Computed values

According to r2SCAN on r2SCAN+rVV10 geometries, a Cl atom (bonded to B, and to Ga of the surface) of intact adsorbed BCl3 on bare non-crystalline InGaZnO4 (surface coverage 0.86 nm⁻²) (remark: one small patch, and a learned potential made the glass; partly dissociated, with a bond stretched by over 18%; at best metastable, as a reacted form is lower) has a Bader charge of Cl (ground state) of -0.61 e, a Bader charge of Cl (with the core hole, counting its charge) of 0.05 e and an adsorbate's gain of Bader electrons with the core hole (which overstates the charge transfer) of 0.23.
According to LAK on r2SCAN geometries, an O atom (bonded to 2 In and 1 Zn; to 2 In and 2 Zn without the defect; 3.21 Å from the defect) at interstitial H (charge -1; as a hydroxyl; nearest metals In at 2.5 Å, Zn at 2.7 Å, In at 2.7 Å, In at 2.8 Å and Zn at 3.1 Å) in amorphous indium gallium zinc oxide with an atomic ratio of In:Ga:Zn = 3:1:1 (remark: such values missed their lab check; a learned potential made the glass; it may ionize in a larger cell; metals trap two of the electrons, and in HSE06 such forms are almost never as stable as charge +1) has a quadrupole coupling C_Q of ¹⁷O of 3.21 MHz.
At the r²SCAN level, an O atom (bonded to 3 In and 1 Ga; 2.72 Å from the defect) at an O vacancy (charge 0; the missing O was bonded to 2 In and 2 Ga; nearest metals In at 1.9 Å, Ga at 2.2 Å, In at 2.3 Å, Ga at 2.4 Å and In at 2.9 Å) in amorphous indium gallium zinc oxide with an atomic ratio of In:Ga:Zn = 3:2:1 (remark: such values missed their lab check; a learned potential made the glass) shows a quadrupole coupling C_Q of ¹⁷O of 1.64 MHz and a field-gradient asymmetry η of 0.87.
At the PBEsol level, In/Al(111) (single adatom) (unreacted on the surface) (remark: the same calculation in r2SCAN+rVV10 missed its lab check) shows a binding energy against the free atom (positive if bound) of 2.51 eV.
According to r2SCAN-D4//ωB97X-D3(BJ), the PBr2 + Br⁺ + 2e⁻ channel in the electron ionization of gas-phase PBr3 (remark: not checked against measurements) has a thermochemical threshold energy at 0 K of 14.38 eV.
According to RPBE, Ta_2 cluster on the clean TiN(100) surface (lowest-energy isomer identified, without surface reaction) (remark: the same calculation in r2SCAN+rVV10 missed its lab check) has a binding energy per atom against isolated adatoms (positive if bound) of 1.27 eV, an energy to detach one atom as an isolated adatom of 2.53 eV, an energy per atom relative to the bulk metal of 2.78 eV and a binding energy per atom against free atoms (positive if bound) of 4.69 eV.
At the r²SCAN level, the Al-decorated Σ5(001) twist GB in fcc-Rh (solute coverage 1.38 atoms/nm²) (remark: this method missed its lab check) shows a segregation energy from its most stable site in bulk Rh (negative if bound) (most stable site) of -0.13 eV.
According to HISS, Ir on Hf's site in monoclinic HfO2 [P21/c] (net spin 0 μB at charge -1 and 1 μB at charge -2) (remark: a lower electronic state was found; one charge is never the lowest (negative U); the host also self-traps holes; such values missed their lab check) has a vertical emission energy if radiative (hole capture at charge -2) of 2.12 eV.
At the r2SCAN with half a core hole level, an O atom (neighbours Zn at 2.05 Å (which has 4 O), In at 2.06 Å (5 O), In at 2.12 Å (6 O), In at 2.16 Å (6 O)) in amorphous indium gallium zinc oxide with an atomic ratio of In:Ga:Zn = 1:1:4 (sample 4, generated by quenching, no defect introduced, smeared by 1 eV, energy axis anchored to the peak position measured for ZnO) (remark: such values missed their lab check; a learned potential made the glass) shows an onset of the O K-edge absorption (where the cross-section reaches 0.25 Mb) of 531.96 eV, a centroid of the O K-edge absorption (over 528 to 548 eV) of 538.85 eV, a peak energy of the O K-edge absorption (1st of 2 peaks) of 534.2 eV and a peak energy of the O K-edge absorption (2nd of 2 peaks) of 538.8 eV.
According to transition-state theory on rev-vdW-DF2//r2SCAN+rVV10, H2 adsorbed on a full inhibitor layer of (dimethylamino)trimethylsilane (bound by SiMe3(NMe2) + H* → SiC3H9* + C2H7N; 2.0 per nm²) on β-Si3N4(0001) slab carrying 6.0 OH and 6.0 NH surface groups per nm² (1.50 nm² supercell) (remark: r2SCAN+rVV10 missed its lab check on layers' densities and losses; the slab has a lower form) has a log10 of the rate constant of molecular desorption in s⁻¹ (150 °C) of 12.3, a log10 of the rate constant of molecular desorption in s⁻¹ (250 °C) of 12.2, a log10 of the rate constant of molecular desorption in s⁻¹ (350 °C) of 12.1 and a log10 of the rate constant of molecular desorption in s⁻¹ (450 °C) of 12.0.
At the r2SCAN + transition-state theory level, interstitial H in amorphous In-Ga-Zn oxide (In:Ga:Zn = 4:2:3) (168-atom sample no. 6) (remark: a learned potential made the glass; the activation energy is too high, to judge by measurements) shows an activation energy of the defect's diffusivity (charge +1, 100 to 400 °C) of 1.23 eV and a log10 of the diffusivity's Arrhenius prefactor in cm²/s (charge +1, 100 to 400 °C) of -1.0.
At the LAK on r2SCAN geometries level, an In atom (bonded to 5 O; 3.59 Å from the defect) at an O vacancy holding one H (charge +1; as H on metal; the missing O was bonded to 1 In, 1 Ga and 1 Zn; nearest metals Ga at 1.8 Å, Zn at 1.9 Å, In at 2.2 Å, In at 3.5 Å and Ga at 3.5 Å) in amorphous In-Ga-Zn oxide (In:Ga:Zn = 2:1:2) (remark: such values missed their lab check, which had only other elements; a learned potential made the glass) shows a quadrupole coupling C_Q of ¹¹⁵In of -159 MHz.